| compound | symmetry | system | theory | remark | result |
|---|---|---|---|---|---|
| reactant complex of the gas-phase ligand exchange Ir(acac)(cod) + BCl3 → Ir(cod)Cl + BCl2OC(CH3)(CHC(CH3)(O)) | - | singlet; acac: acetylacetonate, cod: 1,5-cyclooctadiene | r²SCAN-D4//ωB97X-D3(BJ) | not checked against measurements | enthalpy change from the free reactants at 298 K -26.1 kJ mol⁻¹ |
| zinc-blende SiGe | F-43m | Au on Si's site, an ordered alloy, charge 0, spin 1/2, about Cs symmetry, nucleus: Si with 4 Ge at 2.35 to 2.40 Å, 4.78 Å from the atom with the most spin | DD-PBE0 on HSE06 geometries | not the lowest state that a search found; the ground state is unsure; sensitive to the k-mesh | site spin magnetisation (Voronoi-cell integration) -0.004 electrons |
| β-phase Si3N4(0001) at coverages of 6.0 NH2 nm⁻² and 6.0 NH nm⁻² | - | reaction N-Zr(NEtMe)3* + N2H4 → N-Zr(NEtMe)2(NHNH2)* + HNEtMe (co-reactant's ligand exchange; following N-H* + Zr(NEtMe)4 → N-Zr(NEtMe)3* + HNEtMe; the grafted Zr is bonded to one NH and one NH2 of the surface), 1.50 nm² supercell | transition-state theory on HSE06-D3(BJ)//r²SCAN+rVV10 with a ωB97M-V cluster correction | r2SCAN+rVV10 missed its lab check on barriers | base-10 log of the elementary-step rate constant, in s⁻¹, from the adsorbed initial state at 100 °C -3.2; base-10 log of the elementary-step rate constant, in s⁻¹, from the adsorbed initial state at 200 °C 0.2; base-10 log of the elementary-step rate constant, in s⁻¹, from the adsorbed initial state at 300 °C 2.4; base-10 log of the elementary-step rate constant, in s⁻¹, from the adsorbed initial state at 400 °C 4.0 |
| amorphous Ta2O5 with 4.7 OH/nm² | - | reaction O-H* + O-AlCl2* → (O)2AlCl* + HCl (later ligand exchange; following O-H* + AlCl3 → O-AlCl2* + HCl; the grafted Al is bonded to one O and two OH of the surface), 1.27 nm² surface cell | r²SCAN+rVV10 | not checked against measurements; one patch of a glass that a learned potential made | overall reaction energy, products separated 1.45 eV; reaction energy with products still adsorbed 1.11 eV; energy of desorption of the gaseous product 0.35 eV |
| SiH(GeH3)2-H + H2O2 + HF in water, oxidation at the Si-H bond (cluster model of SiGe) | - | 3 additional explicit water molecules, 1 M preassociated etchant, stepwise oxidation | ωB97M-V/C-PCM//B3LYP-D4 | this method missed its lab check | Gibbs free energy of activation ΔG‡ at 25 °C for the greatest climb from the reactants or any previously reached minimum 145.6 kJ mol⁻¹; lg(k/s⁻¹) per bond from Eyring theory at 25 °C and c(preassociated etchant) = 1 mol/L -12.7 |
| B substituting for Si at the Σ3 (111)[1-10] symmetric tilt grain boundary in diamond-cubic Si | - | substituting on the most open Si site, charge -1, one solute atom per 1.16 nm² | DFT (r2SCAN) | not checked against measurements; no finite-size charge correction | segregation energy relative to a substitutional site in bulk Si (negative = favorable segregation) 0.05 eV |
| α-quartz silicon dioxide | - | Al-As pair (AlSi–AsSi), lowest-energy structure taken separately for each charge | hybrid DFT (HSE06) | not checked against measurements | charge-state +1 relaxation volume, Fermi level pinned to the valence band edge 1.7 Å^3; trace of the relaxation volume tensor for q = +1, EF at the CBM 18.5 Å^3 |
| clean InP(110) | - | etch step CH3F(g) → CH3 (on 1 P) + F (on 1 In) (CH3F breaking its C-F bond), 1.47 nm² surface cell | r²SCAN+rVV10 | not checked against measurements | energy of adsorption before the reaction step (negative if bound) -0.49 eV; reaction energy ΔEr from the isolated reactants to the product -1.64 eV |
| single aluminum adatom at an A-type step, with its square microfacet, on Au(111) | - | - | transition-state theory on r²SCAN+rVV10 | this method missed its lab check on barriers; the adatom is metastable, as it's lower once it enters or rearranges the surface; only a scale, as the barrier is under 3 kT | rate constant k(250 °C) per path for descent of the step by hopping 1.8e+11 s⁻¹; rate constant k(400 °C) per path for descent of the step by hopping 3.5e+11 s⁻¹ |
| one Y atom on suspended single-layer 1T-PtSe2 with a closest-spaced pair of V_Se, one per face | - | - | rev-vdW-DF2 on r²SCAN+rVV10 geometries | the same calculation in r2SCAN+rVV10 missed its lab check; a lower state that displaces an atom of the sheet isn't counted | adsorption energy at the most stable site, relative to the isolated atom (positive = bound) 6.86 eV; energy at the most stable site relative to an adatom on the pristine sheet -2.59 eV |
| reaction chd* → cyclo[CH2CHCHCHCHCH]* + H* on Ru(0001) precovered with 1.3 hfac per nm² | - | 1.59 nm² cell, chd: 1,3-cyclohexadiene, hfac: hexafluoroacetylacetonate | r²SCAN+rVV10//rev-vdW-DF2 | the same calculation in rev-vdW-DF2 missed its lab check on clean surfaces' barriers; the clean surface's cell may differ in width | difference in gas-referenced transition-state energy between the covered and clean surfaces (covered − clean) -0.18 eV |
| hexagonal lanthanum(III) oxide | P-3m1 | Cu replacing La (CuLa), charge +2, spin 1, about C1 symmetry, nucleus: La with 7 O at 2.33 to 2.78 Å, 2.78 Å from the atom with the most spin, mean of 2 alike | DD-PBE0 on HSE06 geometries | a lower, rearranged state exists | site spin magnetisation (Voronoi-cell integration) -0.004 electrons |
| bixbyite In2O3 | Ia-3 | N on O's site next to Zn on In's site, charge -1, spin 1/2, on the In site with 6 O at a mean 2.19 Å, about C1 symmetry, nucleus: O with 1 Zn at 2.07 Å and 3 In at 2.18 to 2.24 Å, 2.92 Å from the atom with the most spin | hybrid DFT (HSE06) | - | p contribution to the site's PAW-sphere spin magnetisation 0.022 electrons |
| partially F-terminated AlN(0001) (three F to every four top Al atoms) | - | surface F atom (bonded to Al; 0.1 Å below the adsorbate-free surface's top heavy atom; one of 4 alike) beside intact adsorbed TiCl4, θ = 1.00 nm⁻² | r²SCAN on r²SCAN+rVV10 geometries | the slab has an unscreened polarization field; a bond of the surface opens | Bader charge on F in the ground state -0.85 e; Bader charge on F in the core-hole state, including the charge of the hole -0.01 e; range (max − min) of F 1s shifts over like atoms in the initial-state approximation 0.21 eV |
| aqueous [ScBr(H2O)5]²⁺ | - | octahedral, singlet | B3LYP-D4/C-PCM with no outer waters | - | highest ν_harm 3822 1/cm |
| the gas-phase dissociative electron attachment e⁻ + CoCp(CO)(NMe3) → Co(CO)(NMe3) + Cp⁻ | - | - | B2GP-PLYP-D3(BJ)//ωB97X-D3(BJ) | not checked against measurements; a ground state's spin is unsure; spin-contaminated; an electronic state is unsure | 0 K thermochemical limit for the reaction 1.00 eV |
| cubic gallium(III) phosphide | - | Cu interstitial (Cu_i), net charge +1 e | PBEsol (partly with r²SCAN force constants) + T-matrix | not checked against measurements; the defect's scattering is probably a little low; a charged defect's resonance can depend on the cell's size | first (lowest) phonon-scattering resonance frequency, from phase shifts, whether sharp or broad 1.9 THz |
| gas-phase dissociation La(NHMe)3 → La(NHMe)2 + NHMe | - | - | B2GP-PLYP-D3(BJ)//ωB97X-D3(BJ) | not checked against measurements | bond dissociation energy D_0 3.67 eV |
| amorphous indium zinc oxide with an atomic In:Zn ratio of 5:1 | - | In atom (neighbours O at 2.14, 2.15, 2.20, 2.33 and 2.41 Å; H at 1.77 Å; nearest metal Zn at 3.06 Å; 1.77 Å from the defect) at interstitial H (charge -1; as H on metal; nearest metals In at 1.8 Å, In at 1.9 Å, In at 3.0 Å, In at 3.5 Å and Zn at 3.6 Å) | LAK ΔSCF on r²SCAN geometries | not checked against measurements; a learned potential made the glass; usually not the lowest form at this charge; without the cell's charged background, about 0.2 eV higher per unit of positive charge | ΔBE(In 3d) relative to the In mean in the defect-free film 0.16 eV |
| gas-phase reaction of HfCl4 with HN(CH3)2 to form Hf(N(CH3)2)Cl3 by proton transfer and HCl elimination | - | - | PBE0-D3(BJ)//ωB97X-D3(BJ) | the same calculation in ωB97M-V missed its lab check on activation energies; the saddle lies below the separated products | activation enthalpy at 298 K relative to the separated reactants on the singlet surface 51.7 kJ mol⁻¹ |
| clean ZrN(100) | - | etch step XeF2(g) → 2 F (each on 1 Zr) + Xe (near the surface, with no covalent bond to it) (XeF2 breaking its Xe-F bond), 1.36 nm² surface cell | r²SCAN+rVV10 | not checked against measurements; its electronic state is in doubt | reaction energy ΔEr from the isolated reactants to the product -9.50 eV |
| zinc blende ZnS | - | In interstitial (In_i), ground-state configuration along the migration path | DFT (PBEsol) | a rival form or path lies close; not checked against measurements | lowest eigenvalue of the elastic dipole tensor in charge state +1, with the Fermi level at the VBM (positive for lattice expansion) 11.2 eV; median eigenvalue of Pij for q = +1 and EF = Ev (positive = lattice expansion) 18.1 eV; largest principal elastic dipole component, q = +1, Fermi level referenced to and set at the VBM (positive sign for lattice dilation) 18.1 eV |
| InAlP2 | P-4m2 | Cu on Al's site | r²SCAN with HSE06 band edges | this method missed its lab check | q_min (lowest stable charge state) -2 e |
| monoclinic ZrO2 | P21/c | Y on Zr's site next to a vacancy of O, in its lowest form at each charge | DD-r²SCAN | not checked against measurements | charge-state +1 relaxation volume, Fermi level pinned to the valence band edge 4.6 Å^3; trace of the relaxation volume tensor for q = +1, EF at the CBM 4.9 Å^3; dE_f/dε_∥ ((001) biaxial strain, tension positive, charge state +1, EF = E_VBM) -40 meV/%; dE_f/dε (uniaxial stress ∥ [100], tensile ε > 0, q = +1, EF = E_VBM) -4 meV/% |
| the gas-phase protolysis SiH(CH3)3 + HBr → SiHBr(CH3)2 + CH4 | - | - | PBE0-D3(BJ)//ωB97X-D3(BJ) | - | ΔrH(298 K) -105.1 kJ mol⁻¹ |
| reaction OCHCH2CO* + O* → OCCH2CO* + OH* on the Ir(100) surface | - | - | rev-vdW-DF2 | this method missed its lab check | barrier height from the separately adsorbed reactants 0.59 eV |
| alpha-Al2O3 | R-3c | Fe on Al's site, charge +1, 2 unpaired electrons, no free-carrier scattering, averaged over directions | r²SCAN + T-matrix and Boltzmann transport | this method missed its lab check on dopants that give free carriers; the defect's scattering is probably a little low; leaves out scattering by the defect's spin or reorientation; the change in the bonds probably reaches beyond the atoms calculated | lattice thermal conductivity at 300 K for a defect concentration of 1 × 10¹⁷ cm⁻³ 39.5 W/(m K); phononic thermal conductivity at 300 K with 1 × 10¹⁸ defects per cubic centimeter 39.5 W/(m K); κph (T = 300 K, n_def = 1 × 10¹⁹ cm⁻³) 39.0 W/(m K); lattice contribution to the thermal conductivity at 300 K with 1 × 10²⁰ defects per cm³ 35.5 W/(m K); lattice thermal conductivity κL (300 K, 1e21 defects/cm³) 23.4 W/(m K) |
| GaP (F-43m) with Ge on 3.12% of the P sites (7.7×10²⁰ cm⁻³) | - | periodic array of neutral dopants, at the undoped r2SCAN lattice, no spin-orbit coupling | TASK on r²SCAN geometries | not checked against measurements | valence band maximum minus Fermi energy for the pristine crystal with an equal number of holes in the rigid-band picture 0.229 eV; Fermi-level DOS of the undoped crystal in the rigid-band approximation (RBA) at the same hole density p 5.2e+21 per eV per cm³ |
| amorphous InGaZnO4 with 6.9 OH groups/nm² | - | O atom (in C5H8InO3; bonded to C and In; one of 2 alike) of the adsorbed product of the step O-In(acac)2* + H2O → O-In(OH)(acac)* + Hacac (earlier: In(acac)3 binds at O-H and loses acac as Hacac), θ = 0.86 nm⁻² | r²SCAN ΔSCF on r²SCAN+rVV10 geometries | not checked against measurements; one small patch, and a learned potential made the glass; the surface is metastable, as it has a lower form; the product may have lower forms | core-level O 1s binding-energy shift (relative to O bonded to C and In in gaseous In(acac)3) -0.54 eV; initial-state part of the O 1s shift (relative to O bonded to C and In in gaseous In(acac)3) 0.39 eV |
| amorphous In-Ga oxide (In:Ga = 3:1) | - | hydroxyl's O at interstitial H (charge -1; with two electrons trapped on metals) | r²SCAN ΔSCF | a learned potential made the glass; without the cell's charged background, about 0.2 eV higher per unit of positive charge; most sites may ionize in a larger cell; some sites aren't minima in HSE06; some sites include a lasting rearrangement of the glass; most sites are probably less stable than at charge +1 | ΔEB(O 1s) relative to the O average in the defect-free film (mean of 32 sites) 1.00 eV; O 1s BE shift vs. the defect-free film's O mean (lowest of 32 sites) 0.31 eV; ΔBE(O 1s) relative to the O mean in the defect-free film (max of 32 sites) 2.00 eV; site-averaged O 1s CLS in 2-fold indium coordination (13 sites, site BE minus mean O BE in the defect-free film) 0.92 eV; ΔEB(O 1s) averaged over the 5 sites with a first coordination shell of 2 In and 1 Ga, measured from the mean O value in the film without defects 1.28 eV; site-averaged O 1s CLS in 3-fold indium coordination (9 sites, site BE minus mean O BE in the defect-free film) 0.98 eV |
| gaseous BMe2 | - | name: dimethylboron | binary-encounter-Bethe (BEB) theory on Hartree-Fock orbitals with an ωB97M-V threshold | this method missed its lab check | total electron ionization (EI) cross-section maximum 8.20 Å² |
| amorphous SrTiO3 | - | reaction Ti-O + NH3 → Ti-NH2 + H-O of one molecule with one Ti-O bond, at one 1.83 Å bond picked as typical, with the attacked Ti bonded to 5 O, and the leaving O to 2 Ti and 2 Sr at angles of 90°, 94° and 129° to the bond | r²SCAN+rVV10 | not checked against measurements; a learned potential made the glass; other bonds change too; the search is unsure in glasses with a metal | insertion energy of the intact molecule from the gas phase to a site beside the bond in the empty glass 0.62 eV |